First-principles data

When NbMn4Sn (F-43m) is calculated with DFT-r2SCAN, the magnitude of the Mn spin magnetic moment with spin-orbit coupling is 2.75 Bohr magnetons.

When CH5N3 (P212121) is calculated with r²SCAN+rVV10, the electron density-of-states effective mass is 1.1 m_e, the electron effective density of states (Nc) at 300 K is 2.8e+19 cm^-3, the energy separation to the next conduction band is 0.03 eV, the hole mass is 4.8 m_e, the hole DOS mass mdh is 6.4 m_e and the 300 K effective density of valence-band states NV is 4.1e+20 cm^-3.

When TiAg2K2S4 (C222, no. 21) is calculated with r²SCAN+rVV10, the me*[100] is 0.82 m_e, the electron effective mass along the b axis is 1.0 m_e and the electron effective mass along c is 1.1 m_e.

When NiZr3 (Pnma, no. 62) is calculated with DFT-r2SCAN, the volume per atom is 20.1 Å^3/atom.

We ran r²SCAN+rVV10 on HgCaNaSb (F-43m, no. 216) and found that its pressure derivative of the band gap is -13.7 meV/GPa, its calculated band gap volume deformation potential is 0.49 eV, its calculated logarithmic volume derivative of the minimum direct bandgap is 0.49 eV and its bulk modulus under hydrostatic loading is 36.1 GPa.

When CoVTi2 (Fm-3m, no. 225) is calculated with DFT-r2SCAN, the C_abs/V of a small sphere in water (400–700 nm) is 8.3 μm²/μm³ and the C_abs/V of a small sphere in water (700–1350 nm) is 4.1 μm²/μm³.

When MgHfAu2 (Fm-3m) is calculated with DFT-r2SCAN, the volume per atom is 18.4 Å^3/atom.

When MoMgSr2O6 (I4/m, no. 87) is calculated with DFT-r2SCAN, the electron density-of-states effective mass is 2.8 m_e, the electron effective density of states (Nc) at 300 K is 1.2e+20 cm^-3, the energy separation to the next conduction band is 0.56 eV, the hole mass is 2.2 m_e, the hole DOS mass mdh is 8.2 m_e and the 300 K effective density of valence-band states NV is 5.9e+20 cm^-3.

We ran DFT-r2SCAN on WTl6O12 (R-3, no. 148) and found that its main component Vzz of the EFG tensor at Tl is -31.7 ×10²¹ V/m², its Tl-site field-gradient asymmetry parameter is 0.61, its main component Vzz of the EFG tensor at W is 6.02 ×10²¹ V/m² and its W-site field-gradient asymmetry parameter is 0.00.

When ThCeBa2S6 (P21/c, no. 14) is calculated with r²SCAN+rVV10, the average Bader charge of Ba is 1.53 e, the average Bader charge of Ce is 1.98 e, the average Bader charge of Th is 2.36 e and the average Bader charge of S is -1.23 e.

When PbNa6I8 (Fm-3m, no. 225) is calculated with r²SCAN + SOC, the SOC-induced valence-band spin splitting is 0.00 meV, the coefficient α of the SOC-induced valence-band spin splitting is 0.00 eV Å, the conduction-band spin splitting is 0.00 meV and the conduction-band spin-splitting coefficient α is 0.00 eV Å.

We ran DFT-r2SCAN on Yb3Si5 (P-62m) and found that its average Bader volume of Yb is 15.8 Å3 and its average Bader volume of Si is 22.1 Å3.

We ran DFT-r2SCAN on TbMn6Ge6 (P6/mmm) and found that its highest spin magnetic moment μ_spin in any atom-centred sphere with 4f moments left out is 2.46 Bohr magnetons and its total energy of the lowest non-AM ordering minus that of the lowest AM ordering is -168 meV per magnetic atom.

We ran r²SCAN+rVV10 on SnGeSe2 (Pmc21) and found that its closest Ge–Se contact distance is 2.53 Å and its closest Sn–Se contact distance is 2.75 Å.

When BiLa6Sb3Te2 (C2/m, no. 12) is calculated with r²SCAN+rVV10, the density of states at the Fermi energy is 0.38 per eV per atom.

We ran DFT-r2SCAN on Cu9S8 (Fm-3m, no. 225) and found that its R at λ = 450 nm is 17 %, its R at λ = 550 nm is 26 %, its R at λ = 633 nm is 43 % and its R at λ = 650 nm is 50 %.

When Cu2LaSr (R3m, no. 160) is calculated with r²SCAN+rVV10, the shear elastic modulus is 9.9 GPa, the Young's modulus is 26.7 GPa, the Poisson's ratio is 0.35, the density is 5.06 g/cm³, the bulk modulus under hydrostatic loading is 28.8 GPa and the universal elastic anisotropy index is 1.2.

When Ga3InSc5 (P63/mcm, no. 193) is calculated with DFT-r2SCAN, the plasma frequency ωp is 2.00 eV, the rms band velocity at the Fermi level is 2.15 ×10⁵ m/s, the interconnect figure of merit ρλ is 29.7 ×10⁻¹⁶ Ω m², the minimum plasma energy ħω_p is 1.77 eV, the ωp,max is 2.39 eV and the electrical resistivity times electron mean free path (ρ·λ) for transport along the best axis is 20.5 ×10⁻¹⁶ Ω m².

When RhRuV (P63/mmc, no. 194) is calculated with DFT-r2SCAN, the unscreened Drude plasma frequency ħω_p is 4.19 eV, the smallest principal value of unscreened ħω_p is 3.91 eV, the energy of the lowest plasmon mode is 10.30 eV, the percentage of solar radiation absorbed by an opaque slab is 33 %, the light transmittance τv of a 10 nm layer is 6 % and the energy width ΔE of the hyperbolic window is 0.00 eV.

We ran r²SCAN+rVV10 on AuFr4Cl3 (Cmmm, no. 65) and found that its conduction-band effective mass is 0.60 m_e.

We ran DFT-r2SCAN on BaAgCd2 (Cmcm) and found that its main component Vzz of the EFG tensor at Ba is 5.75 ×10²¹ V/m², its Ba-site field-gradient asymmetry parameter is 0.43, its absolute value of eQV_zz/h at the barium nucleus is 32.8 MHz, its frequency of the uppermost Ba NQR line is 16.9 MHz, its main component Vzz of the EFG tensor at Ag is 12.0 ×10²¹ V/m² and its Ag-site field-gradient asymmetry parameter is 0.39.

When PaO2Br (Cmcm, no. 63) is calculated with r²SCAN+rVV10, the n(Br 4p) per atom summed over filled states is 5.2 and the band center ε_4p − E_VBM of occupied Br states is -1.06 eV.

When EuPdAt4O12 (C2) is calculated with DFT-r2SCAN, the closest At–O contact distance is 1.97 Å, the closest Pd–O contact distance is 1.98 Å and the closest Eu–O contact distance is 2.46 Å.

We ran DFT-r2SCAN on Au11BaSi (C2/m, no. 12) and found that its volume per atom is 19.5 Å^3/atom.